compound, space group, case, method, remark, electron effective mass [electron masses]
tetragonal Hf2BiNaO6, #99, -, PBE, -, 0.97
CdBeF4, Cmmm, -, PBE, -, 0.53
Al5GaAs4Sb2, P1, "+2% biaxial strain in the (100) plane, other dimensions held", PBE, -, 0.06
hexagonal MoSeTe, #187, -, PBE, doubtful, 0.73
trigonal LuAlO3, #164, -, PBE, -, 0.37
monoclinic NbLaBa2O6, #12, (010) in-plane biaxial strain of -2.4%, AM05, doubtful, 0.75
trigonal YAlO3, #156, -, PBE, -, 0.38
monoclinic GeSi2, #12, +1.5% uniaxial deformation along [100], r2SCAN, -, 0.22
trigonal CdZn2Mg3Se6, #157, -, PBEsol+U, -, 0.13
monoclinic ordered Mg0.375Zn0.625O, #6, -1% uniaxial deformation along [001], r2SCAN, -, 0.28
trigonal Ge2As2Te5, #164, (0001) in-plane biaxial strain of -1.6%, rSCAN, doubtful: the gap is so narrow that the bands may be inverted, 0.15
monoclinic ordered Sn0.5Si0.5O2, #4, "uniaxial ε_[100] = +3.6%, ε⊥ = 0", r2SCAN, -, 0.55
ZrPbSi2O8, Imm2, at 5 GPa, revPBE, -, 0.29
tetragonal Ti2PbSrO6, #123, -, SCAN, doubtful, 0.67
trigonal ordered GaP0.5As0.5, #156, -, PBEsol, -, 0.16
orthorhombic NiNaKF4, #42, pressurized to 7.5 GPa, PBE, -, 8.84
rhombohedral NbNa2SbO6, #148, "R-3 configuration, 100% heteroatomic pairs", vdW-DF, -, 0.64
thortveitite-type In2Ge2O7, C2/m, -, PBE, -, 0.23
KNbS3, R3m, -, SCAN, -, 0.42
orthorhombic SnZrPb2O6, #25, -, PBEsol, -, 0.34
tetragonal ordered Ba3Si0.5Ge0.5O5, #121, "under biaxial strain of +1% in the (110) plane, other dimensions fixed", r2SCAN, doubtful, 0.54
monoclinic ordered Al1.5Ga0.5O3, #8, (010) in-plane biaxial strain of -4.5%, PBE+D3(BJ), -, 0.38
Al3SbAs2, Imm2, -, LAK, -, 0.35
trigonal AlGa5P6, #156, "[0001], [1-100] shear strain component = +6.75%", GLLB-SC, -, 0.40
Zn4S2SeTe, P3m1, -, PBEsol, -, 0.12
GaB3P4, Cm, -, r2SCAN, -, 0.33
AlBNAs, P3m1, -, LDA, -, 0.27
β-HgCu2I4, -, "under biaxial strain of +2.4% in the (100) plane, other dimensions fixed", PBEsol, -, 0.16
tetragonal ordered Ge0.125Si0.875, #115, -, r2SCAN, doubtful, 0.29
orthorhombic ordered Sc0.75In0.125Al0.125N, #47, +1.5% uniaxial deformation along [100], PBE, -, 0.28
monoclinic CaSr2TeO6, #12, -, PBEsol, -, 0.49
tetragonal ordered Cs0.5Rb0.5Cl, #123, (001) in-plane biaxial strain of +1%, RPBE, -, 0.38